HS⁻ binding to [In(H2O)6]³⁺ in water (giving [In(HS)(H2O)5]²⁺ + H2O), ligand, in any protonation state: sulfide
functional: r²SCAN-D4/SMD//B3LYP-D4 with no outer waters
remark: the same calculation in ωB97M-V/SMD missed its lab check; the method's mean absolute error on like measurements is 8.8 log units
lg K for complex formation at 25 °C: 22.2

displacement of 3 H2O from aqueous [Sc(H2O)7]³⁺ by one C3H2O4²⁻ ion to form [Sc(C3H2O4)(H2O)4]⁺, ligand, in any protonation state: malonate
functional: ωB97M-V/SMD//B3LYP-D4 with 12 explicit outer waters plus a DLPNO-CCSD(T) correction found without them
remark: the same calculation in ωB97M-V/SMD missed its lab check; the method's mean absolute error on like measurements is 2.3 log units
lg K for complex formation at 25 °C: 14.3

reaction [Zn(H2O)6]²⁺ + CO3²⁻ ⇌ [Zn(HCO3)(OH)(H2O)3] + 2 H2O in aqueous solution, ligand, in any protonation state: carbonate
functional: ωB97M-V/C-PCM//B3LYP-D4 with no outer waters
remark: the same calculation in ωB97M-V/SMD missed its lab check
lg K for complex formation at 25 °C: 26.8

C2F3O2⁻ binding to [Ga(H2O)6]³⁺ in water (giving [Ga(C2F3O2)(H2O)5]²⁺ + H2O), ligand, in any protonation state: trifluoroacetate
functional: ωB97M-V/SMD//B3LYP-D4 with 12 explicit outer waters plus a DLPNO-CCSD(T) correction found without them
remark: the same calculation in ωB97M-V/SMD missed its lab check; the method's mean absolute error on like measurements is 2.3 log units
lg K for complex formation at 25 °C: 3.5

C2O4²⁻ binding to [Y(H2O)8]³⁺ in water to give [Y(C2O4)(H2O)7]⁺ with release of H2O, ligand, in any protonation state: oxalate
functional: PBE0-D3(BJ)/SMD//B3LYP-D4 with 12 explicit outer waters
remark: the same calculation in ωB97M-V/SMD missed its lab check; the method's mean absolute error on like measurements is 2.2 log units
lg K for complex formation at 25 °C: 7.1

NO3⁻ binding to [Co(H2O)6]³⁺ in water (giving [Co(NO3)(H2O)5]²⁺ + H2O), ligand, in any protonation state: nitrate
functional: LC-ωPBE-D3(BJ)/SMD//B3LYP-D4 with no outer waters
remark: the same calculation in ωB97M-V/SMD missed its lab check; the method's mean absolute error on like measurements is 8.8 log units
lg K for complex formation at 25 °C: 5.3

conversion of aqueous [Cu(H2O)6]²⁺ to [Cu(C3H6NO2)(H2O)4]⁺ with uptake of one C3H6NO2⁻ and loss of 2 H2O, ligand, in any protonation state: β-alaninate
functional: PBE0-D3(BJ)/SMD//B3LYP-D4 with 12 explicit outer waters
remark: the same calculation in ωB97M-V/SMD missed its lab check; the method's mean absolute error on like measurements is 2.2 log units
lg K for complex formation at 25 °C: 11.5

complexation reaction [CoF5(H2O)]²⁻ + F⁻ = [CoF6]³⁻ + H2O in water
functional: r²SCAN-D4/SMD//B3LYP-D4 with 12 explicit outer waters
remark: the same calculation in ωB97M-V/SMD missed its lab check; the method's mean absolute error on like measurements is 1.9 log units; a species may have a lower form
lg K for complex formation at 25 °C: -4.3

the aqueous equilibrium [Bi(H2O)8]³⁺ + C4H4O6²⁻ ⇌ [Bi(C4H4O6)(H2O)5]⁺ + 3 H2O, ligand, in any protonation state: L-tartrate
functional: ωB97M-V/SMD//B3LYP-D4 with 12 explicit outer waters
remark: this method missed its lab check; the method's mean absolute error on like measurements is 1.8 log units
lg K for complex formation at 25 °C: 7.9
standard molar Gibbs energy of reaction at 25 °C: -44.8 kJ/mol

aqueous equilibrium [Cu(NH3)3]⁺ + NH3 ⇌ [Cu(NH3)4]⁺
functional: r²SCAN-D4/SMD//B3LYP-D4 with no outer waters
remark: the same calculation in ωB97M-V/SMD missed its lab check; the method's mean absolute error on like measurements is 8.8 log units
lg K for complex formation at 25 °C: -1.1

equilibrium [CrF3(H2O)3](aq) + F⁻(aq) ⇌ [CrF4(H2O)2]⁻(aq) + H2O
functional: LC-ωPBE-D3(BJ)/SMD//B3LYP-D4 with no outer waters
remark: the same calculation in ωB97M-V/SMD missed its lab check; the method's mean absolute error on like measurements is 8.8 log units; a structure keeps a stray imaginary mode
lg K for complex formation at 25 °C: 14.6

the aqueous equilibrium [VOF4(H2O)]²⁻ + F⁻ ⇌ [VOF5]³⁻ + H2O
functional: r²SCAN-D4/SMD//B3LYP-D4 with 12 explicit outer waters
remark: the same calculation in ωB97M-V/SMD missed its lab check; the method's mean absolute error on like measurements is 1.9 log units
lg K for complex formation at 25 °C: -4.5

the aqueous equilibrium [Zn(H2O)6]²⁺ + C3H2O4²⁻ ⇌ [Zn(C3H2O4)(H2O)4] + 2 H2O, ligand, in any protonation state: malonate
functional: PBE0-D3(BJ)/SMD//B3LYP-D4 with 12 explicit outer waters
remark: the same calculation in ωB97M-V/SMD missed its lab check; the method's mean absolute error on like measurements is 2.2 log units
lg K for complex formation at 25 °C: 6.7

aqueous equilibrium [In(H2O)6]³⁺ + C6H4N3⁻ ⇌ [In(C6H4N3)(H2O)6]²⁺, ligand, in any protonation state: benzotriazole
functional: r²SCAN-D4/SMD//B3LYP-D4 with no outer waters
remark: the same calculation in ωB97M-V/SMD missed its lab check; the method's mean absolute error on like measurements is 8.8 log units
lg K for complex formation at 25 °C: 10.0

the aqueous equilibrium [Bi(H2O)8]³⁺ + H3SiO4⁻ ⇌ [Bi(H3SiO4)(H2O)7]²⁺ + H2O, ligand, in any protonation state: silicate
functional: ωB97M-V/SMD//B3LYP-D4 with 12 explicit outer waters
remark: this method missed its lab check; the method's mean absolute error on like measurements is 1.8 log units
lg K for complex formation at 25 °C: 6.1
standard molar Gibbs energy of reaction at 25 °C: -34.8 kJ/mol

the aqueous equilibrium [Bi(H2O2)(OH)(H2O)4]²⁺ + HO2⁻ ⇌ [Bi(HO2)2(H2O)4]⁺ + H2O, ligand, in any protonation state: peroxide
functional: ωB97M-V/C-PCM//B3LYP-D4 with no outer waters
remark: the same calculation in ωB97M-V/SMD missed its lab check
lg K for complex formation at 25 °C: 28.7